LaNiCuGa2 in P4/nmm, tetragonal | r2SCAN | reflectance at a wavelength of 450 nm: 49 % | reflectance at a wavelength of 550 nm: 52 % | reflectance at a wavelength of 633 nm: 59 % | reflectance at a wavelength of 650 nm: 60 %
Sc4GeCSb in Cmcm, orthorhombic | r2SCAN | volume per atom: 20 Å3/atom
Sr6Bi3Sb in P2_1/c, monoclinic | HSE06 | calculated band-gap energy: 0.9 eV
C2H3AgN6O2 in P2_1/c, monoclinic | r2SCAN+rVV10 | Ag-site Vzz: 13.2 ×10²¹ V/m² | EFG asymmetry parameter η at the Ag site: 0.96
LaMg5Ga3 in Cmcm, orthorhombic | r2SCAN | lightness in the CIE L*a*b* color space: 83 | CIELAB a*: 0.00 | colour coordinate b*: -1 | CIELAB chroma C*: 1
AuSc4N3 in P63/mmc | r2SCAN | total spin moment M_spin with spin–orbit coupling (SOC): 0.57 μB per formula unit
MgGa2Br2Cl6 in P-3, trigonal | r2SCAN+rVV10 | mean atoms-in-molecules (AIM) charge on Mg: 1.75 e | mean atoms-in-molecules (AIM) charge on Ga: 1.58 e | mean atoms-in-molecules (AIM) charge on Br: -0.46 e | mean atoms-in-molecules (AIM) charge on Cl: -0.67 e
Ni2Ge(BO3)2 in R-3, rhombohedral | r2SCAN+U+rVV10 | ratio of bulk to shear moduli (K/G): 2.25 | speed of sound (longitudinal): 6.93 km s⁻¹ | shear wave velocity: 3.66 km s⁻¹ | average acoustic velocity: 4.09 km s⁻¹ | θD: 563 K | κL,min: 1.7 W/m·K
LiSrPuSe3 in P2_1/m, monoclinic | r2SCAN+rVV10 | mean Li Bader volume: 3.5 Å^3 | mean Sr Bader volume: 20.0 Å^3 | mean Pu Bader volume: 21.6 Å^3 | mean Se Bader volume: 37.9 Å^3
BaRhIr2Ga4 in R-3m, rhombohedral | r2SCAN | Ba-site Vzz: -7.67 ×10²¹ V/m² | EFG asymmetry parameter η at the Ba site: 0.00 | absolute value of eQV_zz/h at the barium nucleus: 43.8 MHz | frequency of the uppermost Ba NQR line: 21.9 MHz | Rh-site Vzz: -2.12 ×10²¹ V/m² | EFG asymmetry parameter η at the Rh site: 0.00
Y4ScRh5 in P4/mmm, tetragonal | r2SCAN | Re εr at 633 nm wavelength: -4.7 | imaginary part of the dielectric function at 633 nm: 9.3
Rb5SbO4Br2 in Amm2, orthorhombic | r2SCAN+rVV10 | electron effective mass me* along the b direction: 0.50 m0 | electron effective mass along the c axis: 0.52 m0 | electron mass parallel to the a-axis: 0.56 m0